Calculated properties

- Pd3V in Fmmm, orthorhombic: r2SCAN magnetic moment per atom 0.32 μB/atom
- L12 Pt3Fe, under uniaxial strain of -1.5% in the [110] direction: MEAM (force field) (remark: not the ground state) energy relative to the unstrained structure 2.212 meV/atom, σ (uniaxial, tension positive) -3.437 GPa
- Au3RbS2 in P-3m1, trigonal: WC (remark: doubtful) conduction-band effective mass 0.39 m_0
- BaLa2ZnTe5 in I4/mcm: PBEsol wavenumber of the lowest-lying optical phonon at the Brillouin zone centre (negative if imaginary) 36.99 1/cm
- AuAg2Nb in I4/mmm, tetragonal: PBEsol+DMFT max. long-lived d moment (PM state) 0.314 Bohr magnetons, max. instantaneous d moment 1.888 Bohr magnetons, effective mass enhancement 1.216
- Zn3MgS2Te2 in R3m, rhombohedral: vdW-DF3-opt1 atomic volume 24.6 Å³/atom
- hcp gold in P6_3/mmc, hexagonal, under uniaxial strain of +0.5% in the [11-20] direction: OFR2 (remark: doubtful: the k-mesh, or the interpolation on it, may be too coarse) energy relative to the unstrained structure 0.187 meV/atom, σ (uniaxial, tension positive) 0.691 GPa
- Al2GaIn2As5 in R3m, rhombohedral: r²SCAN+D3(BJ)-ATM formation energy per atom -0.45 eV per atom